At the r²SCAN level, NaCO2Br [C2/m] shows a hole effective mass along the b axis of 1.2 m0 and an a-axis hole effective mass of 1.2 m0.
At the r2SCAN+rVV10 level, orthorhombic CsAgCu2I4 [No. 23] shows a hole effective mass along the b axis of 1.4 m0, a hole eff. mass (c direction) of 2.2 m0 and an a-axis hole effective mass of 4.0 m0.